When Ba3In in P6_3/mmc is calculated with DFT (r2SCAN), the reflectance trough wavelength is 480 nm and the reflectivity at the dip is 42 %. We ran DFT (r2SCAN) on SrAuAl6 in P4/mmm and found that its reflectance trough wavelength is 650 nm and its reflectivity at the dip is 50 %. We ran DFT (r2SCAN) on PtAu2Zn in P4/mmm and found that its reflectance trough wavelength is 620 nm and its reflectivity at the dip is 59 %. When YHfPt in P4/nmm is calculated with DFT (r2SCAN), the reflectance trough wavelength is 390 nm and the reflectivity at the dip is 30 %. We ran DFT (r2SCAN) on La6PtAg5 in Cmmm and found that its reflectance trough wavelength is 600 nm and its reflectivity at the dip is 48 %. When MgZr2Sn in I4/mmm is calculated with DFT (r2SCAN), the reflectance trough wavelength is 440 nm and the reflectivity at the dip is 46 %. When BaLa2Cu6 in P6/mmm is calculated with DFT (r2SCAN), the reflectance trough wavelength is 530 nm and the reflectivity at the dip is 44 %. When MgTiRh2 in P4/mmm is calculated with DFT (r2SCAN), the reflectance trough wavelength is 460 nm and the reflectivity at the dip is 45 %.